Computed values

We ran HSE06 on a neutral C vacancy (site 2 of 2) in K3ReC4N4O2 (space group P-1) (28-atom cell, from the pure elements) and found that its ΔE$_{f}$ is 1.71 eV.

We ran MACE-MPA-0 (machine-learned potential) on a neutral Pb vacancy defect (5-fold site) in monoclinic lead zirconate titanate 50/50 (space group Cm) (relative to the pure elements, supercell of 40 atoms) and found that its ΔE$_{f}$ is 3.06 eV.

We ran PET-OMat-S (machine-learned potential) on a neutral Co vacancy defect in orthorhombic Co$_{2}$PtNi$_{2}$Al$_{3}$ (space group Cmmm) (relative to the pure elements, supercell of 32 atoms) and found that its ΔE$_{f}$ is 0.65 eV.

We ran MS0 on a neutral Ru vacancy in RuRh3Al4 (space group Pmmm) (32-atom cell, from the pure elements) (remark: doubtful: it includes the strain energy of another functional's geometry) and found that its ΔE$_{f}$ is 2.50 eV.

We ran LDA on a neutral P-on-In antisite (site 1 of 2) in tetragonal InGaP$_{2}$ (space group P-4m2) (relative to the pure elements, supercell of 32 atoms) (remark: doubtful: it includes the strain energy of another functional's geometry) and found that its ΔE$_{f}$ is 2.12 eV.

When a neutral Pt vacancy defect in rhombohedral La$_{2}$PtAl$_{3}$ (space group R-3m) (relative to the pure elements, supercell of 24 atoms) is calculated with HSE06 (remark: doubtful: it includes the strain energy of another functional's geometry), the ΔE$_{f}$ is 3.13 eV.

When the neutral O interstitial in tetragonal La$_{2}$YRh$_{4}$Sb$_{3}$ (space group P-4m2) (relative to the pure elements, supercell of 30 atoms) is calculated with SevenNet-0 (machine-learned potential), the ΔE$_{f}$ is -2.96 eV.

We ran r2SCAN on a neutral Ti vacancy defect (6-fold site) in monoclinic Ti$_{10}$NiSnSb$_{4}$ (space group C2) (relative to the pure elements, supercell of 32 atoms) and found that its ΔE$_{f}$ is 1.69 eV.

We ran PBEsol on a neutral Mg vacancy defect in monoclinic Ca$_{3}$Mg$_{4}$Ge$_{4}$ (space group C2/m) (relative to the pure elements, supercell of 33 atoms) and found that its ΔE$_{f}$ is 1.10 eV.

When a neutral Ge vacancy (next to 3 Co and 7 Ni) in CoNiGe (space group Pmc21) (24-atom cell, from the pure elements) is calculated with HSE06 (remark: doubtful: it includes the strain energy of another functional's geometry), the ΔE$_{f}$ is -2.50 eV.

When a neutral Au vacancy in Au4In5Sn3 (space group Fmm2) (24-atom cell, from the pure elements) is calculated with SOGGA, the ΔE$_{f}$ is 1.11 eV.

We ran LDA on a neutral O vacancy defect (site 4 of 4) in monoclinic SnGe$_{3}$O$_{8}$ (space group P2/m) (relative to the pure elements, supercell of 48 atoms) (remark: doubtful: it includes the strain energy of another functional's geometry) and found that its ΔE$_{f}$ is 5.13 eV.

We ran PBEsol on a neutral Mo-on-Cu antisite in tetragonal MoCuAl$_{2}$ (space group P4/mmm) (relative to the pure elements, supercell of 32 atoms) and found that its ΔE$_{f}$ is 1.37 eV.

When a neutral Fe vacancy defect in tetragonal Fe$_{2}$GaSi (space group P4/mmm) (relative to the pure elements, supercell of 32 atoms) is calculated with MACE-MPA-0 (machine-learned potential), the ΔE$_{f}$ is 0.38 eV.

We ran LDA on a neutral Mo-on-Se antisite (site 9 of 10) in rhombohedral Ta$_{3}$MoVSe$_{10}$ (space group R3m) (relative to the pure elements, supercell of 45 atoms) (remark: doubtful: it includes the strain energy of another functional's geometry) and found that its ΔE$_{f}$ is 4.06 eV.

We ran HSE06 on a neutral S-on-Te antisite (site 5 of 5) in trigonal Cd$_{2}$Hg$_{4}$STe$_{5}$ (space group P3m1) (relative to the pure elements, supercell of 36 atoms) (remark: doubtful: it includes the strain energy of another functional's geometry) and found that its ΔE$_{f}$ is 0.30 eV.

We ran LDA on a neutral Ti vacancy in Ti2RuAl3 (space group P63/mmc) (36-atom cell, from the pure elements) (remark: doubtful: it includes the strain energy of another functional's geometry) and found that its ΔE$_{f}$ is 2.61 eV.

When a neutral Se-on-Te antisite (site 1 of 4) in trigonal Mo$_{2}$VSe$_{2}$Te$_{4}$ (space group P3m1) (relative to the pure elements, supercell of 36 atoms) is calculated with rMS-RPBEl (remark: doubtful: it includes the strain energy of another functional's geometry), the ΔE$_{f}$ is -0.46 eV.

When a neutral native S interstitial in tetragonal In$_{5}$S$_{8}$ (space group I-4m2) (in the sulfur-rich limit, using a cell of 26 atoms) is calculated with optB88-vdW (remark: doubtful: it includes the strain energy of another functional's geometry), the ΔE$_{f}$ is -0.82 eV.

When a neutral Te vacancy defect in hexagonal Zr$_{2}$BTe (space group P6$_{3}$/mmc) (relative to the pure elements, supercell of 32 atoms) is calculated with PBEsol, the ΔE$_{f}$ is 3.40 eV.

When a neutral Ca-on-Sr antisite (site 2 of 2) in tetragonal Sr$_{3}$Ca$_{4}$Zn (space group P4/mmm) (relative to the pure elements, supercell of 32 atoms) is calculated with PBEsol, the ΔE$_{f}$ is -0.03 eV.

We ran BLYP+D3(BJ) on a neutral Cd vacancy in CdZn2STe2 (space group P3m1) (24-atom cell, from the pure elements) (remark: doubtful: it includes the strain energy of another functional's geometry) and found that its ΔE$_{f}$ is 3.03 eV.

When a neutral Ge vacancy in HfNiGe (space group F-43m) (24-atom cell, from the pure elements) is calculated with PBEsol, the ΔE$_{f}$ is 4.68 eV.

When a neutral Sr vacancy defect (site 1 of 2) in tetragonal Sr$_{8}$AuP$_{5}$ (space group I-4) (relative to the pure elements, supercell of 28 atoms) is calculated with PBEsol (remark: doubtful), the ΔE$_{f}$ is 3.93 eV.

When a neutral Al-on-Ga antisite (site 3 of 5) in orthorhombic Ga$_{7}$AlSb$_{8}$ (space group Pmm2) (relative to the pure elements, supercell of 32 atoms) is calculated with r2SCAN, the ΔE$_{f}$ is -0.05 eV.

We ran r2SCAN+D3(BJ) on a neutral missing F atom (v_F) in RaSnF₆ (space group R3̄, rhombohedral) (24-atom cell, μ_i = μ_i(pure element)) and found that its ΔE$_{f}$ is 5.02 eV.

When a neutral C vacancy defect in tetragonal CaPt$_{2}$B$_{2}$C (space group I4/mmm) (relative to the pure elements, supercell of 30 atoms) is calculated with PBEsol, the ΔE$_{f}$ is 0.89 eV.

We ran rVV10 on the neutral F interstitial in trigonal W$_{2}$V$_{2}$S$_{5}$Se$_{3}$ (space group P3m1) (relative to the pure elements, supercell of 36 atoms) and found that its ΔE$_{f}$ is -1.67 eV.

We ran PET-OMat-S (machine-learned potential) on a neutral Pb vacancy defect (site 1 of 3) in trigonal Pb$_{5}$SnSe$_{6}$ (space group P-3m1) (relative to the pure elements, supercell of 36 atoms) and found that its ΔE$_{f}$ is 1.34 eV.

We ran r2SCAN on a neutral native N interstitial in rhombohedral Y$_{6}$ScAlN$_{8}$ (space group R-3m) (relative to the pure elements, supercell of 48 atoms) and found that its ΔE$_{f}$ is 1.24 eV.

We ran PET-OMAD-S (machine-learned potential) on a neutral In vacancy defect (next to 2 As and 2 N) in orthorhombic In$_{2}$Al$_{2}$NAs$_{3}$ (space group Amm2) (relative to the pure elements, supercell of 32 atoms) and found that its ΔE$_{f}$ is 1.78 eV.

When a neutral Si vacancy in Sc2Co2Si (space group C2/m) (35-atom cell, from the pure elements) is calculated with PBEsol, the ΔE$_{f}$ is 3.67 eV.